| Crystal | Space group | Case | experiment | Functional | Remark | Result |
|---|---|---|---|---|---|---|
| Fr2ZnCdAs2 | #187 | superlattice period 2 + 2 | - | HSE06 | - | shear modulus (Hill average) 16.57 GPa; Young's modulus (Hill average) 41.48 GPa; elastic constant C11 69.68 GPa; elastic constant C12 27.86 GPa; elastic constant C13 6.99 GPa; elastic constant C33 42.41 GPa |
| BaSrAg4Pd2 | #12 | superlattice period 2 + 2 | - | PET-OMAD-S (machine-learned potential) | - | shear modulus (Hill average) 18.07 GPa; Young's modulus (Hill average) 47.48 GPa; Poisson's ratio (Hill average) 0.314; longitudinal speed of sound in a polycrystal 2.881 km/s; transverse speed of sound in a polycrystal 1.500 km/s; elastic Debye temperature 177.1 K |
| AgAuZnGeTe4 | P2 | 2 + 2 superlattice | - | PET-OMat-S (machine-learned potential) | - | shear modulus (Hill average) 16.07 GPa; Young's modulus (Hill average) 42.87 GPa; Poisson's ratio (Hill average) 0.334; longitudinal speed of sound in a polycrystal 3.187 km/s; transverse speed of sound in a polycrystal 1.592 km/s; elastic Debye temperature 168.9 K |
| V2IrRh | #65 | superlattice period 1 + 1 | - | PET-OMat-S (machine-learned potential) | - | shear modulus (Hill average) 89.56 GPa; Young's modulus (Hill average) 238.4 GPa; Poisson's ratio (Hill average) 0.331; longitudinal speed of sound in a polycrystal 5.444 km/s; transverse speed of sound in a polycrystal 2.736 km/s; elastic Debye temperature 381.1 K |
| Ca2SiGeO6 | #225 | superlattice period 1 + 1 | - | MACE-MPA-0 (machine-learned potential) | - | shear modulus (Hill average) 137.9 GPa; Young's modulus (Hill average) 329.0 GPa; Poisson's ratio (Hill average) 0.193; longitudinal speed of sound in a polycrystal 8.901 km/s; transverse speed of sound in a polycrystal 5.489 km/s; elastic Debye temperature 835.5 K |
| HfZrCu2Ga2 | #187 | superlattice period 2 + 2 | - | MACE-MPA-0 (machine-learned potential) | - | shear modulus (Hill average) 68.97 GPa; Young's modulus (Hill average) 172.3 GPa; Poisson's ratio (Hill average) 0.249; longitudinal speed of sound in a polycrystal 4.772 km/s; transverse speed of sound in a polycrystal 2.759 km/s; elastic Debye temperature 359.0 K |
| CuCo2Sn | #123 | - | - | SevenNet-l3i5 (machine-learned potential) | - | shear modulus (Hill average) 57.61 GPa; Young's modulus (Hill average) 153.7 GPa; elastic constant C11 221.0 GPa; elastic constant C12 130.8 GPa; elastic constant C13 131.0 GPa; elastic constant C33 176.0 GPa |
| TaNi2Al | #225 | - | - | EAM (force field) | - | shear modulus (Hill average) 28.16 GPa; Young's modulus (Hill average) 78.70 GPa; elastic constant C11 137.3 GPa; elastic constant C12 123.5 GPa; elastic constant C44 64.50 GPa; Poisson's ratio (Hill average) 0.398 |
| Ti6AlSn | P-3m1 | 2 + 2 superlattice | - | PET-MAD-S 1.6 (machine-learned potential) | - | shear modulus (Hill average) 40.50 GPa; Young's modulus (Hill average) 108.2 GPa; Poisson's ratio (Hill average) 0.336; longitudinal speed of sound in a polycrystal 5.620 km/s; transverse speed of sound in a polycrystal 2.796 km/s; elastic Debye temperature 360.9 K |
| Ga2Se2S | I41md | - | - | SevenNet-0 (machine-learned potential) | - | shear modulus (Hill average) 10.59 GPa; Young's modulus (Hill average) 27.48 GPa; elastic constant C11 53.15 GPa; elastic constant C12 11.02 GPa; elastic constant C13 9.28 GPa; elastic constant C33 39.71 GPa |
| Cu4NiAg | #38 | - | - | EAM (force field) | - | shear modulus (Hill average) 24.44 GPa; Young's modulus (Hill average) 68.31 GPa; highest zone-centre vibration of the computed cell 247.5 cm⁻¹; Poisson's ratio (Hill average) 0.398; longitudinal speed of sound in a polycrystal 3.980 km/s; transverse speed of sound in a polycrystal 1.641 km/s |
| Nb2SnSiAs2 | #115 | superlattice period 1 + 1 | - | PET-OMat-S (machine-learned potential) | - | shear modulus (Hill average) 73.36 GPa; Young's modulus (Hill average) 184.2 GPa; highest zone-centre vibration of the computed cell 366.2 cm⁻¹; Poisson's ratio (Hill average) 0.255; longitudinal speed of sound in a polycrystal 5.529 km/s; transverse speed of sound in a polycrystal 3.170 km/s |
| BaSrNi6 | #166 | superlattice period 1 + 1 | - | PET-OMat-S (machine-learned potential) | - | shear modulus (Hill average) 31.13 GPa; Young's modulus (Hill average) 81.29 GPa; elastic constant C11 175.8 GPa; elastic constant C12 58.53 GPa; elastic constant C13 21.04 GPa; elastic constant C33 106.3 GPa |
| anatase titania | - | - | TiO2 (phase not stated): shear modulus = 112 GPa (298 K, isotropic average from single-crystal elastic constants); TiO2 (tetragonal): Young's modulus = 283 GPa | PBEsol | - | shear modulus (Hill average) 57.51 GPa; Young's modulus (Hill average) 156.7 GPa; elastic constant C11 358.0 GPa; elastic constant C12 153.8 GPa; elastic constant C13 148.8 GPa; elastic constant C33 192.1 GPa |
| Hf2CoSb | P21/m | - | - | PET-OMat-S (machine-learned potential) | - | shear modulus (Hill average) 57.47 GPa; Young's modulus (Hill average) 148.2 GPa; highest zone-centre vibration of the computed cell 205.6 cm⁻¹; Poisson's ratio (Hill average) 0.289; longitudinal speed of sound in a polycrystal 4.112 km/s; transverse speed of sound in a polycrystal 2.241 km/s |
| SrCaAgMg | P-1 | 2 + 2 superlattice | - | PET-MAD-S 1.6 (machine-learned potential) | doubtful: it relaxed to a cell whose proportions differ from the given one's by over 8% | shear modulus (Hill average) 10.38 GPa; Young's modulus (Hill average) 27.41 GPa; Poisson's ratio (Hill average) 0.321; longitudinal speed of sound in a polycrystal 3.455 km/s; transverse speed of sound in a polycrystal 1.776 km/s; elastic Debye temperature 185.0 K |
| YCoBi2 | #129 | - | - | MACE-MPA-0 (machine-learned potential) | - | shear modulus (Hill average) 27.34 GPa; Young's modulus (Hill average) 72.02 GPa; elastic constant C11 109.9 GPa; elastic constant C12 52.79 GPa; elastic constant C13 34.98 GPa; elastic constant C33 126.3 GPa |
| MnMoIr6 | #187 | superlattice period 1 + 1 | - | PET-OMat-S (machine-learned potential) | - | shear modulus (Hill average) 144.9 GPa; Young's modulus (Hill average) 369.4 GPa; highest zone-centre vibration of the computed cell 201.7 cm⁻¹; Poisson's ratio (Hill average) 0.275; longitudinal speed of sound in a polycrystal 4.966 km/s; transverse speed of sound in a polycrystal 2.767 km/s |
| Pb2SeS | #164 | superlattice period 3 + 3 | - | r2SCAN | - | shear modulus (Hill average) 30.69 GPa; Young's modulus (Hill average) 77.55 GPa; Poisson's ratio (Hill average) 0.263; longitudinal speed of sound in a polycrystal 3.504 km/s; transverse speed of sound in a polycrystal 1.987 km/s; elastic Debye temperature 216.5 K |
| Fe2Pt2NiAuCu2 | #115 | superlattice period 1 + 1 | - | EAM (force field) | - | shear modulus (Hill average) 46.22 GPa; Young's modulus (Hill average) 127.2 GPa; Poisson's ratio (Hill average) 0.376; longitudinal speed of sound in a polycrystal 4.004 km/s; transverse speed of sound in a polycrystal 1.784 km/s; elastic Debye temperature 257.2 K |
| Ca2Al2Ga2SnGe | #65 | superlattice period 1 + 1 | - | PET-OMAD-S (machine-learned potential) | - | shear modulus (Hill average) 31.91 GPa; Young's modulus (Hill average) 79.77 GPa; highest zone-centre vibration of the computed cell 270.7 cm⁻¹; Poisson's ratio (Hill average) 0.250; longitudinal speed of sound in a polycrystal 4.482 km/s; transverse speed of sound in a polycrystal 2.588 km/s |
| Mg2Pd3Au3 | #11 | superlattice period 2 + 2 | - | PET-OMat-S (machine-learned potential) | - | shear modulus (Hill average) 32.81 GPa; Young's modulus (Hill average) 89.87 GPa; Poisson's ratio (Hill average) 0.370; longitudinal speed of sound in a polycrystal 3.654 km/s; transverse speed of sound in a polycrystal 1.661 km/s; elastic Debye temperature 217.9 K |
| NbFeNi2 | P4/mmm | - | - | PET-OMat-S (machine-learned potential) | - | shear modulus (Hill average) 96.65 GPa; Young's modulus (Hill average) 242.8 GPa; elastic constant C11 229.5 GPa; elastic constant C12 112.0 GPa; elastic constant C13 132.0 GPa; elastic constant C33 302.4 GPa |
| LaAuIn3 | #107 | - | - | PET-OMAD-S (machine-learned potential) | - | shear modulus (Hill average) 16.26 GPa; Young's modulus (Hill average) 44.88 GPa; elastic constant C11 79.17 GPa; elastic constant C12 60.23 GPa; elastic constant C13 47.58 GPa; elastic constant C33 90.88 GPa |